Simulation summary

We ran revTPSS on Sc2TaNbGe2 in P-4m2 and found that its near-Fermi-level density of states (DOS, window half-width ≈ 0.2 eV) is 0.936 states/eV per atom. When Mg6AgSn in P4/mmm (on the lattice of Mg6InSn) is calculated with DFT-HSE06, the near-Fermi-level density of states (DOS, window half-width ≈ 0.2 eV) is 0.370 states/eV per atom. We ran DFT-r2SCAN on ScNiSn in F-43m and found that its near-Fermi-level density of states (DOS, window half-width ≈ 0.2 eV) is 0.984 states/eV per atom, its avg. Fermi velocity vF is 3.120 10⁵ m/s, its Drude plasma energy ħω_p averaged over directions is 4.151 eV and its ρ × λ (directional average) is 10.89 10⁻¹⁶ Ω m². We ran r2SCAN+SOC on YPd2Al3 in P6/mmm (+3% biaxial strain in the (10-10) plane) and found that its near-Fermi-level density of states (DOS, window half-width ≈ 0.2 eV) is 0.390 states/eV per atom, its E(ε) − E(0) is 23.65 meV per atom and its mean in-plane stress (negative in compression) is 6.876 GPa.